DFT results

compound; symmetry; system; method; remark; surface formation energy [J/m²]
monoclinic Sc2Hf3Pt3Cu2Sn5 (20-3) surface; C2; -; r2SCAN meta-GGA; -; 1.83
ZnBeScAlO5; Pbam; (010) surface; r2SCAN meta-GGA; -; 1.72
Nb5Ge3C; P63/mcm; (11-21) surface; r2SCAN+rVV10; -; 2.52
orthorhombic Ta2NbCo3Si3 (010) surface; Imm2; treated as non-magnetic; r2SCAN meta-GGA; may be polar; 2.95
Na6LiAl3Ge2O12; Pc; (100) surface; r2SCAN meta-GGA; -; 0.92
tetragonal CsCdIn2As3 (111) surface; P42/mmc; -; r2SCAN meta-GGA; perhaps lowered by a distortion; 0.34
tetragonal NiSi3P4 (102) surface; I-42m; treated as non-magnetic; r2SCAN meta-GGA; -; 0.85
orthorhombic Ac3SnS2 (001) surface; Pmma; -; r2SCAN meta-GGA; -; 0.60
trigonal TiNb10VB24 (0001) surface; P-3m1; -; r2SCAN meta-GGA; -; 3.00
Si2BC2P; Cmc21; (110) surface; r2SCAN+rVV10; -; 2.74
cubic Y6Ni23 (110) surface; Fm-3m; -; r2SCAN meta-GGA; -; 1.84
trigonal Zr3AsN3 (2-1-11) surface; P-31m; -; r2SCAN meta-GGA; -; 0.90
rhombohedral KLaTeSe (10-14) surface; R3m; -; r2SCAN+rVV10; -; 0.42
tetragonal MgAl2Te4 (101) surface; I-42m; -; r2SCAN+rVV10; -; 0.51
cubic Li3Ni2Zn8 (211) surface; I-43m; treated as non-magnetic; r2SCAN meta-GGA; -; 1.14
cubic Ga8BiAs7 (111) surface; F-43m; -; r2SCAN meta-GGA; may be polar; 0.88
tetragonal Ta5Zn (110) surface; P4/mmm; -; r2SCAN meta-GGA; -; 2.58
tetragonal ScPt5Ge (116) surface; I4/mmm; -; r2SCAN meta-GGA; -; 1.69
Co2Si-type Ni2Ge (210) surface; -; treated as non-magnetic; r2SCAN meta-GGA; -; 1.46
orthorhombic TbRu2P (110) surface; Pnma; -; r2SCAN meta-GGA; -; 1.55
rhombohedral CoZn3Ga (21-31) surface; R-3m; treated as non-magnetic; r2SCAN meta-GGA; may be polar; 1.46
tetragonal ZrAs2 (312) surface; I4/mcm; -; r2SCAN meta-GGA; -; 1.20
hexagonal LaNi2Ir3 (11-22) surface; P6/mmm; treated as non-magnetic; r2SCAN meta-GGA; -; 2.32
AlSbO4; P-421m; (210) surface; r2SCAN meta-GGA; may be polar; 1.67